Relaxed structures from a DFT study of an Al vacancy near the interface of Al2O3 on Al0.25Ga0.75N(0001)

They can include metastable forms and reference structures, such as a clean host or a free molecule. Learned potentials proposed many of the starting structures, and made any amorphous part.

A periodic cell (Al70Ga56H4N75O79, charge -2, net moment 1 μB), relaxed in r2SCAN:
284
Lattice="11.4785 0 0 -0.4415 11.47 0 -0.3357 -0.4538 23.5157" pbc="T T T"
N 3.506 0.893 0.036
N 5.589 3.173 0.041
N 8.731 2.399 0.136
N 2.535 3.998 0.109
N 10.958 4.8 0.07
N 7.854 5.494 0.055
N 0.82 10.103 0.068
N 0.368 1.686 0.186
N 4.727 6.285 0.177
N 6.943 8.593 0.188
N 3.968 9.33 0.237
N 6.548 0.165 0.306
N 1.748 7.085 0.256
N 10.062 7.846 0.306
N 9.132 10.93 0.33
Al 5.188 1.461 0.729
Ga 2.19 2.185 0.719
Ga 10.485 3.016 0.717
Ga 7.356 3.72 0.67
Ga 4.329 4.464 0.744
Ga 1.223 5.256 0.77
Ga 9.586 6.003 0.775
Ga 6.548 6.761 0.761
Al 3.503 7.572 0.814
Ga 0.37 8.359 0.832
Al 5.68 9.835 0.846
Ga 2.585 10.62 0.75
Ga 10.973 11.345 0.803
Al 8.294 0.722 0.865
Ga 8.689 9.093 0.881
N 8.239 0.684 2.743
N 5.174 1.392 2.669
N 2.156 2.169 2.693
N 10.518 2.972 2.677
N 7.398 3.727 2.673
N 4.315 4.489 2.711
N 1.239 5.303 2.728
N 9.614 6.017 2.734
N 6.526 6.799 2.714
N 3.402 7.561 2.703
N 5.665 9.896 2.733
N 2.559 10.671 2.712
N 10.955 11.376 2.747
N 0.398 8.311 2.773
N 8.732 9.092 2.797
Al 6.504 0.186 3.333
Al 3.445 0.932 3.331
Ga 0.367 1.706 3.344
Ga 8.737 2.477 3.331
Ga 5.639 3.192 3.309
Ga 2.546 3.977 3.327
Ga 7.835 5.505 3.334
Ga 4.755 6.285 3.325
Al 1.685 7.045 3.34
Ga 3.872 9.364 3.332
Ga 10.948 4.75 3.351
Ga 10.073 7.806 3.361
Ga 6.958 8.579 3.383
Ga 0.818 10.116 3.385
Ga 9.163 10.892 3.373
N 6.516 0.185 5.23
N 3.401 0.896 5.248
N 1.659 7.034 5.227
N 0.311 1.729 5.302
N 8.781 2.475 5.284
N 5.64 3.206 5.267
N 2.535 3.973 5.281
N 10.916 4.709 5.305
N 7.808 5.548 5.284
N 4.797 6.318 5.274
N 10.03 7.839 5.309
N 6.99 8.561 5.328
N 3.834 9.39 5.279
N 0.832 10.126 5.33
N 9.164 10.838 5.32
Ga 11.381 -0.086 5.928
Ga 8.283 0.682 5.914
Ga 5.164 1.423 5.916
Al 10.493 2.967 5.924
Ga 7.416 3.737 5.891
Ga 4.318 4.515 5.859
Ga 1.207 5.264 5.916
Ga 9.599 6.027 5.906
Al 6.528 6.809 5.892
Ga 3.42 7.577 5.884
Ga 0.347 8.318 5.912
Al 8.73 9.086 5.918
Ga 5.633 9.864 5.895
Al 2.556 10.635 5.934
Ga 2.1 2.186 5.953
N 10.472 2.919 7.827
N 7.438 3.709 7.832
N 4.266 4.507 7.785
N 9.607 6.012 7.843
N 6.532 6.813 7.773
N 3.411 7.609 7.808
N 0.342 8.303 7.847
N 8.748 9.101 7.809
N 5.586 9.87 7.82
N 2.572 10.613 7.842
N -0.071 -0.057 7.868
N 8.285 0.71 7.868
N 5.14 1.434 7.873
N 2.05 2.224 7.943
N 1.221 5.24 7.873
Ga 5.628 3.251 8.391
Al 2.558 4.015 8.41
Ga 4.748 6.321 8.399
Ga 6.951 8.624 8.448
Ga 6.504 0.165 8.481
Al 0.283 1.681 8.48
Al 8.727 2.458 8.457
Ga 10.896 4.728 8.502
Ga 7.83 5.528 8.466
Ga 1.679 7.055 8.502
Ga 10.053 7.794 8.493
Al 3.86 9.342 8.491
Ga 0.811 10.09 8.486
Ga 9.196 10.882 8.497
Ga 3.385 0.892 8.629
N 8.736 2.48 10.341
N 5.636 3.321 10.302
N 2.615 4.106 10.294
N 4.772 6.268 10.293
N 3.982 9.235 10.286
N 6.478 0.174 10.437
N 0.214 1.687 10.401
N 7.81 5.549 10.41
N 10.042 7.746 10.428
N 6.955 8.705 10.374
N 0.58 9.964 10.384
N 9.216 10.892 10.442
N 10.857 4.699 10.481
N 1.685 7.03 10.465
N 3.374 1.123 10.606
Ga 1.937 2.404 10.776
Ga 5.254 1.571 10.913
Al 4.376 4.575 10.921
Ga 1.201 5.245 10.93
Ga 6.478 6.875 10.94
Al 10.409 2.934 11.041
Ga 7.389 3.752 10.962
Ga 3.499 7.589 11.027
Ga 8.747 9.106 10.991
Al 5.533 9.876 10.997
Ga 8.279 0.679 11.057
Ga 0.328 8.213 11.149
Ga -0.059 -0.162 11.242
Ga 9.52 6.022 11.193
Al 3.229 1.205 12.528
H 8.324 0.694 12.595
O 4.735 4.69 12.627
O 1.834 2.263 12.746
O 6.58 7.324 12.71
O 4.832 1.91 12.785
O 7.287 3.345 12.78
O 1.153 4.888 12.759
O 3.837 7.294 12.829
O 9.046 8.943 12.807
O 5.278 9.853 12.757
O 10.399 2.904 12.869
O 8.976 6.101 13.017
O 0.196 7.764 12.975
O -0.232 10.694 12.999
O 2.597 11.187 13.387
Al 0.624 3.341 13.599
Al 8.122 7.646 13.559
Al 5.543 3.376 13.666
Al 5.25 8.145 13.701
Al 8.713 2.82 13.762
Al 0.85 6.323 13.799
Al 4.202 10.612 13.937
Al 4.007 5.771 13.966
Al 10.53 9.115 13.966
Al 1.067 11.011 14.429
O 8.569 1.272 14.675
O -0.389 5.477 14.685
O 2.359 6.178 14.744
Al 9.315 5.715 14.824
O 6.954 8.534 14.763
O 4.318 4.138 14.863
O 5.123 6.756 14.934
O 4.267 9.193 14.917
O 5.241 0.419 14.967
O 8.988 3.945 15.045
O 9.566 7.635 14.975
O 0.546 9.408 15.026
O 0.39 0.808 15.054
O 6.579 2.872 15.131
O 9.397 10.218 15.104
Al 10.087 0.46 15.257
O 0.789 3.331 15.358
Al 6.838 1.094 15.523
O 7.52 5.84 15.544
Al 7.948 9.558 15.849
Al 6.507 7.213 16.019
O 2.174 11.075 15.996
Al 7.455 4.126 16.176
Al -0.127 4.74 16.317
O 7.124 10.994 16.416
Al 4.252 0.561 16.518
Al 2.292 6.389 16.503
Al 0.526 1.933 16.557
Al 4.354 3.939 16.58
Al 4.059 8.972 16.615
Al 1.182 9.475 16.707
O 10.292 1.256 16.797
O 9.731 5.736 16.819
O 2.497 8.144 16.816
Al 9.725 7.551 16.896
O 3.702 2.297 17.007
O 8.025 8.208 17.003
O 0.745 6.016 17.087
O 6.004 1.31 17.153
O 5.94 4.427 17.281
O 5.329 7.875 17.276
O -0.547 8.86 17.299
O 3.298 5.188 17.369
O -0.244 3.397 17.53
O 4.173 10.518 17.476
O 8.477 3.717 17.657
Al 9.569 2.382 17.941
Al 7.081 0.275 17.976
O 1.466 1.428 18.104
Al 9.095 5.275 18.528
O 1.654 9.874 18.483
O 8.459 1.082 18.628
Al 3.243 2.269 18.747
O 9.776 7.141 18.85
Al 10.368 9.258 18.939
Al 5.102 7.563 18.999
Al 5.906 4.538 19.073
Al 1.565 -0.031 19.161
O 2.112 3.628 19.226
Al 2.934 5.247 19.247
O 8.749 10.021 19.224
O 5.967 10.718 19.242
O -0.591 10.976 19.212
Al 0.286 3.326 19.294
Al 4.139 10.554 19.303
O 3.446 0.566 19.441
O 4.678 5.913 19.408
O 1.73 6.596 19.424
O 3.795 8.699 19.407
Al 9.84 0.394 19.544
O 10.496 2.085 19.481
O 4.779 3.185 19.512
O 10.65 4.83 19.512
Al 1.967 8.395 19.534
O 7.55 5.133 19.58
Al -0.136 6.58 19.642
Al 7.182 9.575 19.729
O 6.551 7.989 19.826
O 0.142 8.454 19.969
O 1.604 -0.297 21.065
O 6.712 1.975 21.212
O 0.547 3.476 21.206
O 3.042 5.035 21.195
O 3.992 10.563 21.233
O 9.298 0.527 21.285
Al 5.223 2.837 21.387
O 5.815 4.644 21.417
O 10.857 6.293 21.434
O 2.053 8.614 21.375
O 3.42 2.206 21.454
O 8.933 3.756 21.464
Al 7.609 5.04 21.496
O 7.29 9.648 21.509
Al 3.197 0.399 21.587
Al 10.603 4.464 21.632
O 8.054 6.83 21.613
O 4.866 7.555 21.625
O 10.057 9.209 21.649
Al 0.489 9.534 21.625
Al 8.336 2.031 21.748
Al 2.236 3.548 21.732
Al 4.491 5.803 21.806
Al 6.662 7.981 21.761
Al 3.693 8.916 21.874
Al 9.669 7.461 21.987
Al 8.781 10.399 22.025
H 0.038 1.206 22.68
H 6.232 -0.299 22.796
H 1.371 6.655 22.751

A periodic cell (Al70Ga56H4N75O79, charge -2, net moment 1 μB), relaxed in r2SCAN:
284
Lattice="11.4785 0 0 -0.4415 11.47 0 -0.3357 -0.4538 23.5157" pbc="T T T"
N 5.595 3.184 0.03
N 0.81 10.095 0.046
N 8.751 2.399 0.148
N 2.552 3.998 0.086
N 10.973 4.794 0.075
N 7.875 5.497 0.074
N 0.373 1.682 0.178
N 4.728 6.299 0.208
N 6.937 8.591 0.174
N 3.963 9.335 0.246
N 6.554 0.166 0.299
N 1.755 7.084 0.258
N 10.062 7.842 0.307
N 9.126 10.917 0.31
Al 5.193 1.458 0.714
Ga 2.196 2.184 0.703
Ga 10.501 3.014 0.735
Ga 7.379 3.721 0.687
Ga 2.577 10.63 0.74
Ga 4.332 4.472 0.756
Ga 1.237 5.252 0.775
Ga 9.606 5.996 0.797
Ga 6.561 6.761 0.777
Al 3.501 7.578 0.838
Ga 0.372 8.353 0.835
Al 5.684 9.837 0.847
Ga 10.967 11.341 0.79
Al 8.304 0.72 0.867
Ga 8.686 9.086 0.884
N 5.186 1.391 2.649
N 8.257 0.68 2.74
N 2.168 2.167 2.674
N 10.532 2.969 2.686
N 7.413 3.721 2.676
N 4.329 4.484 2.707
N 1.254 5.297 2.728
N 9.632 6.008 2.75
N 6.54 6.792 2.724
N 3.411 7.555 2.717
N 5.679 9.889 2.727
N 2.565 10.669 2.696
N 10.961 11.369 2.729
N 0.409 8.303 2.772
N 8.742 9.085 2.797
Al 6.52 0.182 3.324
Al 3.457 0.93 3.321
Ga 0.38 1.696 3.341
Ga 8.753 2.471 3.347
Ga 5.652 3.19 3.313
Ga 2.561 3.972 3.332
Ga 4.768 6.277 3.343
Ga 3.883 9.361 3.331
Ga 10.969 4.742 3.374
Ga 7.85 5.498 3.354
Al 1.695 7.036 3.356
Ga 10.085 7.801 3.374
Ga 6.97 8.573 3.395
Ga 0.823 10.112 3.381
Ga 9.177 10.886 3.383
N 6.542 0.174 5.21
N 3.421 0.889 5.225
N 1.674 7.017 5.241
N 0.325 1.716 5.287
N 8.8 2.469 5.298
N 5.66 3.208 5.259
N 2.558 3.969 5.274
N 10.942 4.695 5.328
N 7.827 5.535 5.301
N 4.814 6.299 5.288
N 10.049 7.828 5.317
N 7.011 8.547 5.335
N 3.857 9.374 5.269
N 0.842 10.116 5.319
N 9.187 10.828 5.327
Ga -0.073 -0.087 5.948
Ga 8.3 0.672 5.923
Ga 5.193 1.419 5.894
Ga 2.114 2.182 5.943
Al 10.52 2.947 5.947
Ga 7.427 3.723 5.918
Ga 4.332 4.494 5.893
Ga 9.621 6.015 5.921
Al 6.542 6.796 5.909
Ga 3.44 7.562 5.896
Ga 0.367 8.31 5.922
Al 8.751 9.076 5.928
Ga 5.654 9.862 5.891
Al 2.574 10.623 5.909
Ga 1.24 5.242 5.952
N 5.189 1.43 7.818
N 4.279 4.474 7.823
N 6.544 6.796 7.79
N 3.436 7.581 7.821
N 8.777 9.088 7.817
N 5.619 9.867 7.809
N 2.597 10.586 7.789
N -0.035 -0.056 7.891
N 8.31 0.697 7.871
N 2.062 2.22 7.889
N 10.508 2.892 7.852
N 7.452 3.689 7.861
N 1.261 5.207 7.916
N 9.631 6.001 7.857
N 0.368 8.29 7.856
Ga 4.762 6.283 8.43
Ga 6.971 8.615 8.445
Ga 6.514 0.173 8.491
Ga 3.416 0.899 8.544
Al 0.355 1.679 8.542
Al 8.759 2.438 8.469
Ga 5.635 3.211 8.454
Al 2.583 3.946 8.495
Ga 10.921 4.706 8.511
Ga 7.848 5.511 8.473
Ga 1.698 7.033 8.513
Ga 10.082 7.784 8.505
Al 3.887 9.341 8.46
Ga 0.86 10.086 8.485
Ga 9.224 10.878 8.5
N 4.032 9.221 10.243
N 4.785 6.219 10.341
N 6.489 0.179 10.44
N 3.413 1.015 10.399
N 8.78 2.459 10.352
N 5.631 3.262 10.377
N 2.642 3.994 10.398
N 7.824 5.527 10.416
N 6.99 8.686 10.372
N 0.606 9.946 10.381
N 9.241 10.888 10.443
N 0.314 1.685 10.493
N 10.874 4.681 10.479
N 1.699 6.996 10.492
N 10.075 7.734 10.451
Ga 7.403 3.706 10.937
Ga 1.235 5.173 10.921
Ga 6.502 6.863 10.937
Ga 5.109 1.468 11.004
Al 4.384 4.523 10.999
Ga 3.518 7.603 10.953
Ga 8.778 9.106 10.982
Al 5.564 9.881 10.952
Ga 8.278 0.667 11.057
Ga 2.14 2.179 11.062
Al 10.46 2.915 11.053
Ga -0.02 -0.153 11.203
Ga 9.54 5.994 11.17
Ga 0.36 8.207 11.164
H 8.333 0.675 12.593
O 6.597 7.33 12.716
O 5.348 9.889 12.72
O 4.826 1.993 12.822
O 7.334 3.404 12.779
O 4.692 4.743 12.778
O 1.078 4.933 12.762
O 3.853 7.459 12.781
O 9.076 8.978 12.816
O 10.407 2.944 12.885
O 1.935 2.361 12.99
O 9.009 6.13 13.01
O -0.193 10.711 12.981
O 0.238 7.879 13.066
O 3.095 -0.105 13.335
Al 8.152 7.67 13.541
Al 0.597 3.388 13.638
Al 5.632 3.371 13.651
Al 5.307 8.258 13.668
Al 8.743 2.87 13.768
Al 3.951 6.022 13.804
Al 0.808 6.351 13.787
Al 4.205 10.703 13.8
Al 3.383 1.781 13.947
Al 10.576 9.243 13.931
Al 1.534 -0.208 14.276
O 8.591 1.299 14.645
O -0.401 5.545 14.725
O 2.372 6.163 14.677
O 6.934 8.553 14.747
Al 9.308 5.741 14.799
O 5.331 0.474 14.876
O 0.283 0.911 14.941
O 4.153 3.378 14.871
O 5.083 6.748 14.914
O 4.241 9.285 14.85
O 9.511 7.648 15.012
O 6.684 2.931 15.104
O 9.044 3.978 15.072
O 9.432 10.224 15.108
O 0.697 9.73 15.171
Al 10.067 0.483 15.262
Al 6.912 1.116 15.444
O 0.782 3.406 15.393
O 2.775 0.952 15.481
O 7.51 5.858 15.542
Al 7.965 9.547 15.824
Al 6.474 7.231 15.997
Al 7.493 4.147 16.188
Al -0.153 4.754 16.34
Al 2.306 6.348 16.446
O 7.165 11.002 16.367
Al 4.332 0.829 16.472
Al 0.584 1.921 16.507
Al 3.994 9.039 16.538
Al 4.318 3.849 16.577
O 2.464 8.114 16.731
O 10.299 1.249 16.804
Al 0.961 9.16 16.798
O 9.707 5.725 16.885
Al 9.592 7.502 16.916
O 0.744 6.066 17.043
O 7.937 8.203 17.008
O 6.075 1.347 17.067
O 5.917 4.434 17.228
O 5.27 7.947 17.212
O 3.284 5.153 17.3
O 10.788 8.774 17.323
O 3.918 10.651 17.32
O 3.824 2.357 17.358
O -0.246 3.405 17.548
O 8.467 3.699 17.684
Al 7.113 0.285 17.909
Al 9.595 2.377 17.942
O 1.356 1.366 18.075
O 1.56 9.838 18.385
O 8.45 1.084 18.628
Al 9.091 5.238 18.578
O 9.721 7.146 18.925
Al 5.06 7.582 18.932
Al 5.929 4.567 19.027
Al 10.254 9.174 19.012
Al 1.481 -0.051 19.114
Al 3.431 2.314 19.056
O 5.88 10.697 19.085
Al 2.928 5.259 19.227
O 8.661 10.013 19.198
Al 4.066 10.562 19.203
O -0.655 10.893 19.24
Al 0.312 3.272 19.288
O 2.155 3.614 19.276
O 4.669 5.916 19.321
O 3.737 8.724 19.278
O 1.716 6.589 19.4
Al 9.816 0.378 19.54
O 3.401 0.531 19.481
O 10.49 2.065 19.499
O 10.662 4.821 19.524
Al 1.945 8.387 19.535
O 4.924 3.214 19.638
O 7.542 5.136 19.593
Al -0.155 6.564 19.67
Al 7.09 9.599 19.705
O 6.491 8 19.796
O 0.137 8.43 19.963
O 1.581 -0.325 21.031
O 0.549 3.461 21.205
O 3.053 5.064 21.188
O 3.994 10.532 21.189
O 9.288 0.512 21.282
O 6.738 1.963 21.265
O 3.416 2.214 21.355
O 2.054 8.612 21.355
Al 3.192 0.374 21.532
Al 5.295 2.88 21.482
O 8.935 3.766 21.469
O 5.824 4.708 21.493
Al 7.609 5.055 21.53
O 10.851 6.285 21.451
O 7.223 9.673 21.481
Al 10.61 4.452 21.643
O 8.032 6.847 21.603
O 4.829 7.566 21.6
O 10.015 9.189 21.6
Al 0.472 9.528 21.614
Al 2.241 3.568 21.712
Al 6.631 7.987 21.744
Al 8.365 2.032 21.766
Al 4.48 5.823 21.858
Al 3.68 8.927 21.898
Al 9.651 7.448 21.993
Al 8.74 10.384 22.008
H 0.033 1.21 22.672
H 6.248 -0.301 22.789
H 1.384 6.655 22.753
N 3.176 0.443 23.507

A periodic cell (Al70Ga56H4N75O79, charge +1), relaxed in r2SCAN:
284
Lattice="11.4785 0 0 -0.4415 11.47 0 -0.3357 -0.4538 23.5157" pbc="T T T"
N 3.508 0.9 -0.002
N 5.593 3.189 0.039
N 2.549 4.003 0.092
N 10.966 4.8 0.102
N 7.868 5.504 0.088
N 0.808 10.099 0.059
N 0.366 1.687 0.183
N 8.744 2.404 0.162
N 4.724 6.303 0.218
N 6.932 8.595 0.189
N 6.551 0.169 0.312
N 1.75 7.088 0.272
N 10.054 7.848 0.326
N 3.958 9.338 0.259
N 9.121 10.921 0.328
Al 5.193 1.463 0.71
Ga 2.19 2.189 0.693
Ga 10.495 3.016 0.74
Ga 7.374 3.728 0.688
Ga 2.574 10.635 0.741
Ga 4.33 4.475 0.756
Ga 1.236 5.256 0.78
Ga 9.596 6.004 0.808
Ga 6.555 6.768 0.784
Al 3.497 7.581 0.843
Ga 0.367 8.357 0.838
Ga 10.962 11.346 0.79
Al 8.298 0.724 0.876
Ga 8.679 9.092 0.896
Al 5.68 9.842 0.853
N 5.192 1.399 2.657
N 2.162 2.177 2.673
N 10.529 2.974 2.699
N 7.414 3.732 2.689
N 4.328 4.494 2.718
N 1.251 5.304 2.742
N 6.536 6.804 2.747
N 3.408 7.561 2.734
N 5.675 9.895 2.746
N 2.565 10.675 2.713
N 10.957 11.377 2.739
N 8.253 0.685 2.761
N 9.628 6.017 2.769
N 0.405 8.306 2.786
N 8.736 9.092 2.822
Al 6.516 0.186 3.328
Al 3.459 0.95 3.295
Ga 0.38 1.703 3.33
Ga 8.75 2.479 3.342
Ga 5.653 3.2 3.303
Ga 2.56 3.978 3.32
Ga 4.765 6.283 3.342
Ga 3.885 9.364 3.322
Ga 10.965 4.747 3.367
Ga 7.848 5.507 3.352
Al 1.691 7.041 3.356
Ga 10.083 7.808 3.373
Ga 6.964 8.583 3.403
Ga 0.815 10.117 3.363
Ga 9.176 10.894 3.38
N 6.537 0.17 5.24
N 3.429 0.925 5.203
N 0.327 1.722 5.298
N 8.798 2.474 5.31
N 5.664 3.224 5.265
N 2.56 3.979 5.277
N 10.938 4.701 5.335
N 7.828 5.551 5.316
N 4.81 6.314 5.312
N 1.674 7.024 5.264
N 10.054 7.839 5.338
N 3.857 9.378 5.29
N 0.837 10.124 5.321
N 9.19 10.838 5.348
N 7.004 8.566 5.373
Al 2.574 10.666 5.823
Ga -0.07 -0.075 5.923
Ga 8.302 0.682 5.909
Ga 5.196 1.441 5.872
Ga 2.115 2.197 5.92
Al 10.519 2.953 5.935
Ga 7.432 3.737 5.904
Ga 4.331 4.502 5.878
Ga 1.234 5.237 5.932
Ga 9.624 6.023 5.911
Al 6.544 6.805 5.907
Ga 3.434 7.565 5.885
Ga 0.37 8.319 5.908
Al 8.756 9.086 5.925
Ga 5.644 9.865 5.901
N 2.604 10.673 7.692
N 5.206 1.455 7.812
N 4.281 4.496 7.827
N 6.546 6.812 7.808
N 8.778 9.096 7.837
N -0.018 -0.06 7.925
N 8.312 0.693 7.882
N 2.064 2.229 7.886
N 10.513 2.888 7.857
N 7.467 3.707 7.862
N 1.256 5.189 7.909
N 9.644 6.019 7.866
N 3.421 7.606 7.872
N 0.393 8.312 7.891
N 5.565 9.857 7.911
Al 3.785 9.401 8.296
Al 8.761 2.448 8.447
Ga 5.652 3.239 8.429
Ga 4.768 6.291 8.405
Ga 6.982 8.614 8.428
Ga 0.906 10.127 8.361
Ga 6.513 0.199 8.468
Ga 3.435 0.955 8.507
Al 0.364 1.692 8.53
Al 2.589 3.945 8.483
Ga 10.916 4.704 8.497
Ga 7.864 5.523 8.46
Ga 1.673 6.976 8.51
Ga 10.099 7.793 8.494
Ga 9.23 10.884 8.477
N 2.887 9.187 10.132
N 1.679 9.474 10.219
N 8.784 2.471 10.343
N 4.774 6.293 10.338
N 6.513 0.226 10.433
N 3.445 0.938 10.376
N 5.644 3.29 10.356
N 2.668 3.936 10.393
N 7.838 5.557 10.413
N 7.021 8.695 10.38
N 9.276 10.881 10.437
N 0.321 1.69 10.507
N 10.848 4.671 10.474
N 1.652 6.81 10.504
N 10.16 7.767 10.457
Ga 7.408 3.733 10.932
Ga 1.212 5.027 10.946
Ga 8.315 0.738 11.041
Ga 5.099 1.512 10.996
Al 4.389 4.524 10.99
Ga 6.517 6.85 10.962
Ga 3.387 7.402 11.047
Ga 8.872 9.09 11.002
Ga 2.192 2.122 11.072
Al 10.445 2.943 11.06
Al 6.032 10.034 11.146
Ga 9.556 6 11.196
Ga 0.425 8.078 11.244
Ga 11.263 0.054 11.36
H 8.32 0.518 12.569
O 5.222 9.823 12.633
O 6.586 7.348 12.712
O 4.816 2.005 12.8
O 7.334 3.379 12.752
O 4.719 4.748 12.752
O 1.082 4.841 12.779
O 3.813 7.419 12.813
O 9.074 8.948 12.822
O -0.117 10.596 12.819
O 10.389 2.884 12.875
O 1.939 2.302 12.974
O 9.002 6.116 13.011
O 0.267 7.797 13.098
O 3.086 -0.159 13.28
Al 5.643 3.366 13.65
Al 8.145 7.642 13.572
Al 0.585 3.301 13.657
Al 5.288 8.201 13.714
Al 8.713 2.861 13.788
Al 3.954 5.949 13.849
Al 0.823 6.254 13.82
Al 4.168 10.681 13.817
Al 3.397 1.783 13.948
Al 10.567 9.14 14.006
Al 1.566 -0.227 14.274
O 8.567 1.255 14.576
O -0.416 5.469 14.709
O 2.382 6.098 14.692
O 6.93 8.551 14.737
O 5.33 0.464 14.835
O 0.258 0.878 14.835
Al 9.311 5.717 14.832
O 4.262 9.267 14.849
O 4.155 3.401 14.852
O 5.094 6.729 14.909
O 9.555 7.649 14.993
O 6.699 2.915 15.08
O 9.035 3.954 15.078
O 0.66 9.704 15.129
O 9.421 10.212 15.071
Al 10.045 0.471 15.232
O 2.788 0.904 15.432
Al 6.908 1.093 15.435
O 0.795 3.361 15.395
O 7.51 5.853 15.499
Al 7.966 9.542 15.833
Al 6.49 7.22 16.023
Al 7.487 4.137 16.194
Al -0.148 4.73 16.347
O 7.173 11.003 16.358
Al 4.326 0.812 16.483
Al 0.565 1.897 16.499
Al 2.302 6.344 16.463
Al 4.308 3.845 16.585
Al 3.996 9.027 16.555
O 10.285 1.279 16.738
O 2.46 8.115 16.682
Al 0.952 9.149 16.788
O 9.69 5.71 16.853
O 6.069 1.332 17.044
O 0.714 6.095 16.991
Al 9.61 7.486 16.953
O 7.941 8.171 16.978
O 5.915 4.436 17.212
O 5.272 7.93 17.21
O 3.811 2.343 17.34
O 3.266 5.138 17.304
O 10.771 8.798 17.307
O 3.915 10.643 17.31
O -0.233 3.396 17.553
O 8.466 3.691 17.68
Al 7.115 0.288 17.912
Al 9.604 2.372 17.936
O 1.365 1.268 17.969
O 1.551 9.811 18.372
O 8.467 1.079 18.609
Al 9.081 5.23 18.575
O 9.72 7.138 18.889
Al 5.058 7.579 18.944
Al 5.926 4.572 19.028
Al 10.252 9.19 19.012
Al 1.482 -0.069 19.093
Al 3.443 2.308 19.057
O 5.875 10.704 19.081
Al 2.922 5.244 19.245
O 8.651 10.01 19.193
Al 4.062 10.557 19.213
O -0.659 10.894 19.244
Al 0.288 3.313 19.315
O 2.142 3.584 19.273
O 4.663 5.911 19.312
O 3.727 8.719 19.258
O 1.7 6.575 19.379
O 3.392 0.528 19.468
O 10.511 2.056 19.485
O 10.651 4.832 19.507
Al 1.935 8.375 19.54
Al 9.817 0.379 19.555
O 4.925 3.213 19.624
O 7.538 5.14 19.587
Al -0.171 6.566 19.683
Al 7.083 9.612 19.724
O 6.487 8.011 19.801
O 0.121 8.422 19.962
O 1.581 -0.333 21.024
O 0.537 3.49 21.214
O 3.051 5.059 21.183
O 3.985 10.526 21.185
O 9.284 0.518 21.29
O 6.733 1.963 21.267
O 3.417 2.213 21.353
O 2.046 8.6 21.358
Al 3.185 0.372 21.531
Al 5.292 2.88 21.482
O 8.931 3.771 21.479
O 5.819 4.707 21.492
Al 7.603 5.061 21.531
O 10.829 6.286 21.457
O 7.217 9.68 21.496
O 8.024 6.851 21.611
O 4.823 7.566 21.603
O 10.012 9.195 21.614
Al 0.467 9.53 21.619
Al 2.236 3.566 21.714
Al 10.598 4.46 21.683
Al 8.357 2.035 21.777
Al 6.625 7.992 21.752
Al 4.476 5.823 21.864
Al 3.671 8.925 21.907
Al 9.639 7.456 22.01
Al 8.736 10.39 22.022
H 0.019 1.213 22.677
H 6.252 -0.306 22.801
H 1.382 6.66 22.766
